DFT results

a collision-limit estimate on r2SCAN-D4//PBE0-D3(BJ) gives the gas-phase reaction Ag(hfac)(PMe3) → Ag(hfac) + PMe3 (hfac: hexafluoroacetylacetonato) (remark: not checked against measurements) a log10(k∞,max/s⁻¹) at 200 °C of -3.1, a log10(k∞,max/s⁻¹) at 300 °C of 0.6 and a log10(k∞,max/s⁻¹) at 400 °C of 3.2.

r2SCAN gives a Ga atom (neighbours O at 1.82, 1.84, 1.85 and 1.92 Å; nearest metal In at 3.03 Å; 2.58 Å from the defect) at interstitial H (charge 0; as H on metal; nearest metals Zn at 1.8 Å, Ga at 2.5 Å, Ga at 2.6 Å, Ga at 2.8 Å and Zn at 2.9 Å) in a-InGaZnO4 (remark: a learned potential made the glass; the structure isn't a minimum in HSE06; this form is never the stable one in HSE06) a s-orbital spin population in the atom's PAW sphere of -0.002 electrons, a p-orbital spin population in the atom's PAW sphere of -0.004 electrons and a d-projected spin population within the atomic PAW sphere of 0.000 electrons.

PBEsol ΔSCF on r2SCAN+rVV10 geometries gives a surface O atom (bonded to H and Si, and to Ta of the adsorbate; donating an H bond to O; 0.1 Å below the adsorbate-free surface's top heavy atom) beside intact adsorbed TaCl5 on Si(100)-(2×1), with one OH and one H on each dimer, and every OH on the same side of the row (coverage 0.85 per nm²) (remark: its lab check passed, but had no case like this) a binding energy Eb of the oxygen 1s level with respect to the vacuum level of the surface without adsorbates (calibrated to one measured line) of 537.16 eV.

HSE06-D3(BJ)//r2SCAN+rVV10 gives the ligand transfer F* + Si(CH3)4 → CH3* + SiF(CH3)3, which hands CH3 to a top Si atom (originally bonded to 3 O and 1 F) on low-cristobalite SiO2(101) with 4.9 F per nm² (1.63 nm² slab cell) (remark: not checked against measurements) an initial-state adsorption energy E_ads (negative values indicate binding) of -0.40 eV, an energy change of reaction, separated reactants to products after desorption of -0.28 eV, an energy of the adsorbed products relative to the separated reactants, before desorption of -0.68 eV and a reaction energy of the product desorption step of 0.40 eV.

r2SCAN gives the polar Pca2₁ phase of Hf0.5Zr0.5O2 with 6.25 cat.% Ca and compensating vacancies on 3.12% of O sites (mechanically free, single Hf15Zr15Ca2O62 SQS, monodomain, long axis as 1, polarization as 3, sign of P taken from the fluorite reference) (remark: not checked against measurements) an elastic stiffness coefficient c44 (Voigt notation) of 83 GPa, an elastic stiffness coefficient c55 (Voigt notation) of 72 GPa and an elastic stiffness coefficient c66 (Voigt notation) of 104 GPa.

RPBE//rev-vdW-DF2 gives Ti(cyclo[CCHCHCHCH])(CH3)2Cp adsorbed on N/Ti-terminated TiN(100) (remark: the same calculation in rev-vdW-DF2 missed its lab check) a formation energy E_f with respect to solid titanium and gaseous CH4 and H2 of 15.02 eV.

B2GP-PLYP-D3(BJ)//ωB97X-D3(BJ) predicts that gaseous Hf(MeCp)(NMe2) (name: (dimethylamido)(methylcyclopentadienyl)hafnium) (remark: not checked against measurements; a ground state's spin is unsure) has a vertical IE of 5.87 eV and an adiabatic ionisation energy to the rearranged cation of 5.28 eV.

RPBE ΔSCF on r2SCAN+rVV10 geometries gives a surface Ru atom (bonded to 6 Al and 4 Ru, and to 2 C of the adsorbate; 0.2 Å above the adsorbate-free surface's top heavy atom) beside intact adsorbed tricarbonyl(1,3-cyclohexadiene)ruthenium on bare RuAl(110) surface (adsorption density 1.00 nm⁻²) (remark: its lab check passed, but had no case like this) a Ru 3d5/2 binding energy shift relative to the substrate peak of 0.56 eV.

scalar-relativistic PBE0 gives the nickel–mercury neutral-atom pair in isolation (most stable electronic state found, E = 0 for the dissociated atoms) (remark: not checked against measurements) a pair interaction energy at an interatomic distance of 0.35 Å of 7892.3 eV, a pair interaction energy at an interatomic distance of 0.4 Å of 5374.5 eV, a pair interaction energy at an interatomic distance of 0.45 Å of 3789.9 eV, a pair interaction energy at an interatomic distance of 0.5 Å of 2732.1 eV, a pair interaction energy at an interatomic distance of 0.6 Å of 1446.8 eV and a pair interaction energy at an interatomic distance of 0.7 Å of 796.3 eV.

r2SCAN predicts that an additional H atom in a-TiSi (in one cell, at the highest saddle of the easiest endless path, with nearby atoms Si 1.71, Ti 1.73, Ti 1.74 Å away) (remark: a learned potential made the glass) has an imaginary vibrational frequency of H in the fixed host (lowest of three modes) of 880 cm⁻¹, a frequency of the second-lowest of the three hydrogen vibrational modes with the host held fixed of 1191 cm^-1 and a highest of the three H vibrational frequencies with host atoms fixed of 2052 cm^-1.

ωB97M-V//ωB97X-D3(BJ) predicts that the gas-phase dissociation CuCl(py)⁺ → Cu(py) + Cl⁺ (py: pyridine) (remark: not checked against measurements; the double hybrid and the other functionals disagree) has a dissociation energy (T = 0 K) of 9.59 eV.

rev-vdW-DF2 predicts that an ordered monolayer of the thiol C11H25NS (R-SH → RS* + ½ H2, R = 11-aminoundecyl) on pristine Au(111) (3.92 molecules/nm², 2 per cell) (remark: not checked against measurements; without the herringbone reconstruction) has a work function of the bare surface of 5.49 eV.